Calculated properties

crystal, symmetry, method, result
Nb₅HfC₆, "C2/m, no. 12", r2SCAN meta-GGA, shear modulus 210 GPa; Young's modulus 512 GPa; Poisson ratio 0.22; density 8.66 g/cm³; hydrostatic bulk modulus 301 GPa; universal anisotropy index 0.15
PuLaCl₆, "P6̄, no. 174", r²SCAN+U, energy above hull 2 meV/atom; density 4.70 g/cm³
AlZnCu₅, "Cmcm, no. 63", r2SCAN meta-GGA, permittivity at 633 nm (ε1) -17; permittivity at 633 nm (ε2) 10
Pb₂Zn₃P₂O₁₄Te₂, "P2₁/c, no. 14", r²SCAN + SOC, valence spin splitting 0.00 meV; valence spin splitting coefficient α 0.00 eV Å; conduction spin splitting 0.00 meV; conduction spin splitting coefficient α 0.00 eV Å
Al₂Cu₂TeS₃, "C2, no. 5", r2SCAN meta-GGA, elastic constant (C44) 46.2 GPa; elastic constant (C55) 31.3 GPa; elastic constant (C66) 47.4 GPa; elastic constant (C15) -12.9 GPa; elastic constant (C25) 1.6 GPa; elastic constant (C35) 14.1 GPa
Pu₂Cl₃F₂, "C2/m, no. 12", r²SCAN+U, other spins edge below the valence band top 4.10 eV; other spins edge above the conduction band bottom 1.69 eV
Ca5In, C2/m, r2SCAN meta-GGA, formation energy -0.19 eV/atom
Ni2Cu3Ga8, Cmmm, r2SCAN meta-GGA, permittivity at 633 nm (ε1) -0.41; permittivity at 633 nm (ε2) 19
Y4N2Te3, Pnna, r²SCAN+rVV10 shifted to the HSE06 gap, refractive index at long wavelengths 2.72; electronic permittivity 7.38; refractive index at 589 nm 3.00; birefringence at long wavelengths 0.152; birefringence at 589 nm 0.244; onset of direct absorption at 1 per μm 2.58 eV
Ba₂PuO₆H, "P1, no. 1", r²SCAN+U, mean Bader basin volume (Ba) 24.5 Å³; mean Bader basin volume (Pu) 12.8 Å³; mean Bader basin volume (O) 16.0 Å³; mean Bader basin volume (H) 2.6 Å³
Pt₃IrSr₂Si₄, "P4̄m2, no. 115", r2SCAN meta-GGA, field gradient Vzz (Sr) 2.52 ×10²¹ V/m²; field gradient's asymmetry (Sr) 0.23; quadrupole coupling size (Sr) 18.6 MHz; highest NQR line (Sr) 3.09 MHz
EuCuSe₂O₆, "C2/c, no. 15", r²SCAN+U, field gradient Vzz (Cu) 1.68 ×10²¹ V/m²; field gradient's asymmetry (Cu) 0.80; quadrupole coupling size (Cu) 8.92 MHz; highest NQR line (Cu) 4.92 MHz; field gradient Vzz (Se) -34.5 ×10²¹ V/m²; field gradient's asymmetry (Se) 0.06
AmRb₄O₄, "C2/m, no. 12", r2SCAN meta-GGA, "electrons per atom (filled shells, O 2p) 5.0; band centre from the Fermi level (filled shells, O 2p) -2.72 eV"
Sn₅Tl₄S₁₂, "P1̄, no. 2", r²SCAN+rVV10, hole mass (at 13° from c) 1.4 m_e; hole mass (at 10° from [1−10]) 2.4 m_e; hole mass (at 18° from [110]) 7.3 m_e
AlZn₂Ca, "Cmcm, no. 63", r2SCAN meta-GGA, mean Bader basin volume (Ca) 14.0 Å³; mean Bader basin volume (Zn) 22.1 Å³; mean Bader basin volume (Al) 19.1 Å³
BaH2I, Fmmm, r²SCAN+rVV10, mean Bader basin volume (Ba) 27.5 Å³; mean Bader basin volume (H) 11.2 Å³; mean Bader basin volume (I) 51.7 Å³